First-principles data

At the r²SCAN level, a defect pair of a C atom occupying an O lattice site and a H interstitial defect in α-Al₂O₃ (charge +1, atom: O with 1 C at 1.71 Å and 3 Al at 1.84 to 2.04 Å, 1.7 Å from the defect) shows a Bader charge of O (ground state) of -1.37 e and a change in the Bader charge of O (from the perfect crystal) of 0.30 e.
At the r²SCAN on r²SCAN+rVV10 geometries level, a surface O atom (bonded to 3 Hf, and to Mo of the adsorbate; 1.1 Å below the adsorbate-free surface's top heavy atom) beside intact adsorbed MoO2Cl2 on hydroxyl-covered monoclinic HfO₂(-111) with OH densities of 2.3 nm⁻² (terminal) and 2.3 nm⁻² (bridging) (adsorbed at an areal density of 0.76/nm²) shows a Bader charge of O (ground state) of -1.28 e and a Bader charge of O (with the core hole, counting its charge) of -0.81 e.